DFT results

crystal & case & method & remark & result \\
\hline
all-amorphous ZrO$_2$-on-Al$_2$O$_3$ stack & O atom (bonded to 3 Zr at 2.06 to 2.15 Å; 2.4 Å from the defect's centre; 1.2 Å into the amorphous ZrO2 from the interface) at an O vacancy (charge 0; 0.9 Å into the amorphous Al2O3 from the interface) in a stack & HSE06 ΔSCF & atoms' shifts narrowly missed their lab check; one small model of the interface; includes a wider rearrangement of the stack & O 1s BE shift vs. the same atom without the defect 0.53 eV \\
am-SiO$_2$ with a surface OH concentration of 4.1 per nm² & O atom (in C2H7O2Si; bonded to C and Si; accepting an H bond from O) of the adsorbed product of the step O-SiMe(OMe)2* + H2O → O-SiMe(OH)(OMe)* + MeOH (earlier: SiMe(OMe)3 binds at O-H and loses OMe as MeOH), surface coverage 0.69 nm⁻² & r2SCAN ΔSCF on r2SCAN+rVV10 geometries & not checked against measurements; one small patch, and a learned potential made the glass; the surface is metastable, as it has a lower form; the product may have lower forms & core-level O 1s binding-energy shift (relative to O bonded to C and Si in gaseous SiMe(OMe)3) 0.38 eV; initial-state part of the O 1s shift (relative to O bonded to C and Si in gaseous SiMe(OMe)3) 1.14 eV; final-state (screening) part of the O 1s shift (relative to O bonded to C and Si in gaseous SiMe(OMe)3) -0.76 eV \\